{"formula": "MgRuPdIn", "sg": "F-43m", "case": "-1.6% biaxial strain in the (111) plane", "xc": "HSE", "remark": "without LO-TO splitting", "highest zone-center phonon [cm⁻¹]": 296}
{"formula": "orthorhombic TiNb2Si6", "sg": "C222", "xc": "r²SCAN", "volume [Å³ per atom]": 14.4}
{"formula": "orthorhombic HfMoZrCN2", "sg": "Cmcm", "case": "at 16 GPa", "xc": "GGA-PBEsol", "volume [Å³ per atom]": 10.7}
{"formula": "hexagonal Ti2BP", "sg": "P6_3/mmc", "xc": "GGA-PBEsol", "bulk modulus [GPa]": 169}
{"formula": "MnCuZn6", "sg": "P4/mmm", "case": "+2% biaxial strain in the (001) plane, other dimensions held", "xc": "GGA-PBEsol", "remark": "doubtful: it relaxed to a cell whose proportions differ from the given one's by over 8%", "density of states within about 0.2 eV of the Fermi level [states/eV per atom]": 0.393, "spin polarisation near the Fermi level [%]": -31.43, "largest spin moment on one atom [μB]": 3.081, "energy relative to the unstrained cell [meV/atom]": 7.414, "mean in-plane stress, positive in tension [GPa]": 4.248}
{"formula": "HfSeTe", "sg": "P3m1", "xc": "r2SCAN+D3(BJ)", "highest zone-centre vibration of the computed cell [cm⁻¹]": 204.9}
{"formula": "orthorhombic Y2NiZnSi2", "sg": "Pmm2", "case": "at 7.5 GPa", "xc": "r²SCAN", "longest distance from Zn to its first shell of neighbours [Å]": 2.335, "change in volume [%]": -6.554}
{"formula": "trigonal Sr2ZnAs2", "sg": "P3m1", "xc": "GGA-PBEsol", "remark": "without LO-TO splitting", "highest zone-center phonon [cm⁻¹]": 191}